According to PET-OMat-S (machine-learned potential), the Pt-Li compound Pt₇Li₃ (C2/m) has an average volume per atom of 14.5 A^3/atom.
According to DFT (PBEsol), In₂Ga₃N₂Sb₃ (R3m) has an average volume per atom of 23.0 A^3/atom.
At the SevenNet-0 (machine-learned potential) level, Lu4CGa2 (I4/mmm) shows an average volume per atom of 23.0 A^3/atom.
According to r2SCAN meta-GGA, Ti₂VCN₂ (I4mm) (pressurized to 8 GPa) has an average volume per atom of 9.1 A^3/atom.
According to DFT (PBEsol), indium gallium aluminum arsenide (In₃GaAl₂As₆) (C222) has an average volume per atom of 25.4 A^3/atom.
According to r2SCAN+D3(BJ), VS2 (Pa-3) has an average volume per atom of 16.8 A^3/atom.
According to SevenNet-l3i5 (machine-learned potential), Nb2PtAl3 (P63/mmc) has an average volume per atom of 15.8 A^3/atom.
At the HSE06 hybrid DFT level, barium copper titanium sulfide (BaCu₂TiS₄) (I222) (pressurized to 4.5 GPa) shows an average volume per atom of 20.7 A^3/atom.